DFT results

r2SCAN with HSE06 band edges gives Tl on In2AsP(001) (remark: this method failed a lab check: a barrier's change between two contacts on one III–V crystal; this method failed a lab check: a barrier's change between two nitrides or other such compounds on Si or Ge) a Schottky barrier height for electrons of 0.138 eV and a Schottky barrier height for holes of 0.613 eV.
r2SCAN+rVV10 predicts that Cd₁₆O₃S₁₃ [P4̄m2] has an atomic volume of 23 A^3/atom.
r2SCAN+rVV10 with HSE06 band edges predicts that a CdS(110) (F4̄3m)/BaTiO₃(010) (Amm2) heterostructure has a valence-band edge of CdS above that of BaTiO₃ of 1.35 eV and a conduction-band edge of CdS above that of BaTiO₃ of -0.0582 eV.
r2SCAN+rVV10 with HSE06 band edges gives Pnma SrHfO3(010) on Fm-3m CaS(100) a valence-band edge of SrHfO₃ above that of CaS of -1.89 eV and a conduction-band edge of SrHfO₃ above that of CaS of 0.456 eV.